Simulation summary

compound & symmetry & case & method & result & observed \\
\hline
antifluorite dirubidium oxide & Fm-3m & pressurized to 0.5 GPa & GW (G₀W₀@HSE06) & calculated band gap 3.30 eV & - \\
magnesium antimonate & C2/m & - & HSE06 & onset of strong absorption (10 per μm) 4.688 eV; reflectance at 589 nm 9.491 %; refractive index at 589 nm 1.891; extinction coefficient at 589 nm 0.000; refractive index at 193 nm 1.966; extinction coefficient at 193 nm 0.477 & MgSb2O6 (bystromite, P42/mnm): refractive index = 1.885 (at 589 nm) \\